First-principles data

According to B2GP-PLYP-D3(BJ)//ωB97X-D3(BJ), the gas-phase ion-pair formation e⁻ + C6F14 → n-C3F7⁺ + n-C3F7⁻ + e⁻ (parent molecule: perfluorohexane) (remark: not checked against measurements) has a thermochemical threshold energy at 0 K of 10.75 eV.

At the ωB97M-V//ωB97X-D3(BJ) level, the gas-phase dissociative electron attachment e⁻ + Y(OMe)3 → Y(OMe)2 + OCH3⁻ (remark: not checked against measurements) shows a thermochemical threshold energy at 0 K of 3.29 eV.

At the r2SCAN-D4//ωB97X-D3(BJ) level, the gas-phase dissociative electron attachment e⁻ + AlMe2(OSiH3) → AlMe(OSiH3) + CH3⁻ (remark: not checked against measurements) shows a thermochemical threshold energy at 0 K of 3.38 eV.

According to ωB97M-V//ωB97X-D3(BJ), the PF₃⁻ + Mo(CO) fragmentation channel in DEA to gaseous Mo(CO)(PF₃) (remark: not checked against measurements; a ground state's spin is unsure) has a thermochemical threshold energy at 0 K of 1.82 eV.

At the CCSD(T)//ωB97X-D3(BJ) level, the capture of a free electron by vapor-phase HfF(OH)₃ with dissociation to HfF(OH)₂⁻ + OH (remark: not checked against measurements) shows a thermochemical threshold energy at 0 K of 4.94 eV.

At the PBE0-D3(BJ)//ωB97X-D3(BJ) level, the gas-phase electron-impact dissociative ionization e + SiH₂(NCO) → SiH₂⁺ + NCO + 2e (remark: not checked against measurements) shows a thermochemical threshold energy at 0 K of 13.12 eV.

According to CCSD(T)//ωB97X-D3(BJ), dissociative ionization of gaseous BCl₂I into BClI + Cl⁺ + 2 e⁻ by electron impact (remark: not checked against measurements) has a thermochemical threshold energy at 0 K of 17.85 eV.

At the PBE0-D3(BJ)//ωB97X-D3(BJ) level, the loss of O⁻ from COBr on gas-phase electron attachment to leave neutral CBr (remark: not checked against measurements) shows a thermochemical threshold energy at 0 K of 6.21 eV.

According to B2GP-PLYP-D3(BJ)//ωB97X-D3(BJ), the gas-phase dissociative ionization e⁻ + InBr3(SMe2) → InBr3⁺ + Me2S + 2 e⁻ (remark: not checked against measurements) has a thermochemical threshold energy at 0 K of 11.32 eV.

At the r2SCAN-D4//ωB97X-D3(BJ) level, the gas-phase dissociative ionization e⁻ + GaMeF → GaMe + F⁺ + 2 e⁻ (remark: not checked against measurements) shows a thermochemical threshold energy at 0 K of 21.77 eV.

At the CCSD(T)//ωB97X-D3(BJ) level, the gas-phase dissociative ionization e⁻ + BH2(NEt2) → BH(NEt2) + H⁺ + 2 e⁻ (remark: not checked against measurements) shows a thermochemical threshold energy at 0 K of 18.12 eV.

At the B2GP-PLYP-D3(BJ)//ωB97X-D3(BJ) level, the gas-phase dissociative electron attachment e⁻ + WO2S → WOS + O⁻ (remark: not checked against measurements; a ground state's spin is unsure) shows a thermochemical threshold energy at 0 K of 5.22 eV.

At the PBE0-D3(BJ)//ωB97X-D3(BJ) level, the gas-phase dissociative ionization e⁻ + SiH2(NMe2) → SiH2⁺ + NMe2 + 2 e⁻ (remark: not checked against measurements) shows a thermochemical threshold energy at 0 K of 12.00 eV.

According to CCSD(T)//ωB97X-D3(BJ), the gas-phase ion-pair formation e⁻ + HfCl2(NMe2) → HfCl2⁺ + NMe2⁻ + e⁻ (remark: not checked against measurements) has a thermochemical threshold energy at 0 K of 11.21 eV.

According to r2SCAN-D4//ωB97X-D3(BJ), the gas-phase dissociative electron attachment e⁻ + VO(OH)3 → V(OH)3⁻ + O (remark: not checked against measurements) has a thermochemical threshold energy at 0 K of 5.97 eV.

According to ωB97M-V//ωB97X-D3(BJ), the loss of O⁻ from Ta(O)H₂ on gas-phase electron attachment to leave neutral TaH₂ (remark: not checked against measurements; a ground state's spin is unsure) has a thermochemical threshold energy at 0 K of 6.93 eV.